Crystal & Symmetry & Theory & Result \\
\hline
MgRuB2 & Pnma & DFT-r2SCAN & absorption cross section per particle volume (C$_{abs}$/V) for a small sphere immersed in water, 400 to 700 nm 16 μm²/μm³; absorption cross section per particle volume (C$_{abs}$/V) for a small sphere immersed in water, 700 to 1350 nm 4.9 μm²/μm³ \\
RaGe$_{6}$N$_{8}$ & Imm2 & r2SCAN shifted to the HSE06 gap & energy at which direct absorption first reaches 1 per micrometre 4.60 eV; calculated blueshift of the absorption onset from the bandgap 0.38 eV; energy at which direct absorption first reaches 10 per micrometre 4.66 eV; direct absorption coefficient at 589 nm 0.00 per μm; ideal solar cell efficiency for a 0.5 μm thick absorber with direct absorption only 0.0 % \\
AgPS$_{3}$ & C2/m & DFT-r2SCAN & electron band mass 1.40 m₀ \\
CuMgScSe3 & Cmcm & DFT-r2SCAN & pressure derivative of the band gap -6.7 meV/GPa; calculated change in band gap per unit volumetric strain 0.40 eV; calculated volume deformation potential of the minimum direct band gap 0.00 eV; bulk modulus 60.2 GPa \\
Co$_{3}$RhPt$_{4}$ & Pmma & DFT-HSE06 & calculated band-gap energy 0.0 eV \\
CaCu2 & Imma & DFT-r2SCAN & Ca 3d projected DOS at the Fermi level (states/eV per Ca atom) 0.35; Cu 3d projected DOS at the Fermi level (states/eV per Cu atom) 0.060 \\
rhombohedral RbLi₂InCl₆ & R3̄ & DFT-HSE06 & calculated min. direct gap 5.48 eV; calculated E$_{g}$ (with SOC) 5.41 eV \\
La$_{2}$Y$_{2}$Ge$_{2}$O & I4/mmm & DFT-r2SCAN & heat of formation -1.6 eV per atom \\
MgPtIn & P-62m & DFT-r2SCAN & absorption cross section per particle volume (C$_{abs}$/V) for a small sphere immersed in water, 400 to 700 nm 21 μm²/μm³; absorption cross section per particle volume (C$_{abs}$/V) for a small sphere immersed in water, 700 to 1350 nm 2.5 μm²/μm³ \\
CaFe$_{4}$(PO$_{4}$)$_{4}$ & P-1 & r2SCAN+U & average Bader volume of Ca 12.4 Å3; average Bader volume of Fe 10.6 Å3; average Bader volume of P 2.8 Å3; average Bader volume of O 16.7 Å3 \\
La$_{2}$CdRhO$_{6}$ & P2$_{1}$/c & DFT-r2SCAN & convex hull distance ΔE$_{hull}$ 9 meV/atom; cohesive energy per atom 5.55 eV per atom; crystal density 7.22 g/cm^3 \\
SrMgPdZn$_{2}$ & Imm2 & DFT-r2SCAN & width of the hyperbolic frequency range 0.00 eV; average interband ε₂ between 800 and 2500 nm 47 \\